Simulation summary

crystal  space group  system  expt.  method  remark  result
Ni3In2Sb2  C2/m  (001) surface, 14.9 Å film  -  DFT (LDA)  doubtful: it includes the strain energy of another functional's geometry  E_surf 0.88 J/m²
Mn₃Sn  P6₃/mmc, No. 194  (0001)-oriented surface, 6.4 Å thick  -  r2SCAN+rVV10  -  density of states within about 0.2 eV of the Fermi energy 0.897 states/eV per atom; spin polarization P close to the Fermi level -41.83 %; maximum atom-resolved spin moment 3.405 μ_B
SnPtS2Se2  C2/m  sheet, 1 layer  -  PBE+D3(BJ)  -  cleavage energy E_cl 0.36 J/m²
molybdenum mononitride  P6₃/mmc, No. 194  -  MoN (hexagonal): density 9.2 g/cm³ (298 K)  DFT-PBEsol  -  unit-cell parameter a 2.832 Å; lattice constant c 11.30 Å; ρ 9.306 g/cm^3; ⟨d_NN⟩ 2.146 Å; shortest nearest-neighbor distance 2.131 Å
SnGe₃  Fmm2, No. 42  -  -  DFT-PBEsol  -  ρ 5.147 g/cm^3; ⟨d_NN⟩ 2.515 Å; unit-cell parameter a 4.163 Å; length of lattice vector b 9.974 Å; lattice constant c 10.46 Å; mean interatomic distance between germanium and its 4 nearest neighbouring atoms 2.537 Å
Ga₂AlPAs₂  Imm2, No. 44  neutral phosphorus on the gallium site (P_{Ga}), 30-atom supercell  -  DFT-PBE  -  mean radial displacement of the defect's first coordination shell (positive outward) 0.050 Å; displacement d_max of the most displaced host atom 0.062 Å
SnSi3Ge4  P-43m  -  -  r2SCAN+SOC  doubtful: it includes the strain energy of another functional's geometry  ΔH_mix relative to SiGe (F4̄3m) and SnGe (F4̄3m) 41.63 meV per atom
CdHg₂SeTe₂  P3m1, No. 156  neutral tellurium interstitial (Teᵢ), 24-atom simulation cell, with respect to the elemental phases  -  DFT-r2SCAN  doubtful: it includes the strain energy of another functional's geometry  energy of formation 1.32 eV
Heusler MnFe₂Al  -  zinc incorporated on the iron sublattice (Zn_{Fe}), 1 out of 16  -  DFT-PBEsol  not the ground state  density of states within about 0.4 eV of the Fermi energy 0.892 states/eV per atom; spin polarization P close to the Fermi level 69.52 %; net magnetic moment of the simulation cell (spin only) 16.11 μ_B; maximum atom-resolved spin moment 2.134 μ_B
Mo₂Te₃S  Cm, No. 8  2D form, 2 ML  -  rev-vdW-DF2  doubtful  E_vac − E_VBM 4.55 eV
SnPtS₄  P2/m, No. 10  2D form, 1L nanosheet  -  HSE06@PBE  -  EA 4.62 eV
yttrium nitride  P6₃/mmc, No. 194  -  -  DFT-r2SCAN  -  unit-cell parameter a 4.018 Å; lattice constant c 4.905 Å
ThS₃  P2₁/m, No. 11  -  -  r2SCAN+D3(BJ)  -  enthalpy of formation -1.85 eV atom⁻¹
zinc selenide  -  film with its surfaces parallel to the (110) planes, roughly 12 angstroms thick  -  PBE+D3(BJ)  -  EA 3.86 eV
TiTaN₂  P3̄m1, No. 164  (101̄0)-oriented surface, 10.2 Å thick  -  DFT-PBEsol  -  work function 4.16 eV
Y2ScInN4  I4/mmm  (100) surface, 7.2 Å film  -  DFT-PBE  -  E_surf 0.88 J/m²
CoNiSi₄  P4/mmm, No. 123  arsenic incorporated on the silicon sublattice (As_{Si}), 12.5% As doping, -1% biaxial strain in the (001) plane  -  DFT-PBE  -  density of states within about 0.4 eV of the Fermi energy 0.202 states/eV per atom
InGa2Sb3  P1  neutral In-on-Ga antisite (site 2 of 4), 24-atom cell  -  DFT-PBEsol  -  mean radial displacement of the defect's first coordination shell (positive outward) 0.112 Å; displacement d_max of the most displaced host atom 0.135 Å
LaAgPb₅  P4/mmm, No. 123  calcium incorporated on the lanthanum sublattice (Ca_{La}), 1 out of 4  -  DFT-PBEsol  -  density of states within about 0.4 eV of the Fermi energy 0.449 states/eV per atom
zirconium dioxide  -  film with its surfaces parallel to the (100) planes, approx. thickness 8 Å, Se instead of the outermost O  -  DFT-PBEsol  -  ⟨d_NN⟩ 2.332 Å; height difference Δz between the highest and lowest atoms 7.797 Å; distance from a substituted site to the nearest host atom in the film 2.879 Å
SnSi2O6  C2  -  -  MACE-MPA-0 (machine-learned potential)  -  mean atomic volume 14.9 Å³ per atom
TaNbO₅  Cm, No. 8  (010)-oriented surface, 5.8 Å thick  -  AM05  -  EA 3.64 eV
Ga₃Al₂As₅  R3m, No. 160  neutral arsenic vacancy (V_{As}) (site 3 of 5), 40-atom supercell  -  DFT-PBE  -  mean radial displacement of the defect's first coordination shell (positive outward) -0.171 Å; displacement d_max of the most displaced host atom 0.499 Å
2H-molybdenum disulphide  -  neutral molybdenum vacancy (V_{Mo}), 24-atom supercell  -  DFT (LDA)  doubtful: the moment doesn't fit the electron count, so bands are partly filled on this k-mesh  calculated E_gap (HOMO-LUMO) 0.000 eV
Pb₂Bi₂Fe₂ZrTiO₁₂  C2, No. 5  -  -  DFT-r2SCAN  not the ground state  mean atomic volume 13.8 Å³ per atom
YScNb₂O₈  P2, No. 3  -  -  DFT-PBE  -  mean atomic volume 12.4 Å³ per atom
InGa2N3  Cmc21  (100) surface, 9.9 Å film  -  WC  -  E_vac − E_VBM 6.05 eV
rock-salt titanium nitride  Fm3̄m, No. 225  -  -  DFT-PBEsol  -  density of states within about 0.4 eV of the Fermi energy 0.415 states/eV per atom
GeSi₅N₈  I4̄, No. 82  neutral silicon vacancy (V_{Si}) (site 2 of 2), 28-atom supercell  -  DFT-PBE  -  net magnetic moment of the simulation cell (spin only) 4 μ_B
β-nickel monoaluminide  -  (110)-oriented surface, 8.2 Å thick  -  DFT-PBE  -  ⟨d_NN⟩ 2.458 Å; separation of the film's two opposite outermost atomic planes 6.273 Å; shortest nearest-neighbor distance 2.416 Å
HfSnS₄  C2/m, No. 12  2D form, 2 ML  -  PBE+D3(BJ)  -  E_vac − E_VBM 6.53 eV
SnSiS2Se2  P1  -  -  DFT-r2SCAN  doubtful: it includes the strain energy of another functional's geometry  ΔH_mix relative to SiSSe (P1) and SnSSe (P1) -16.35 meV per atom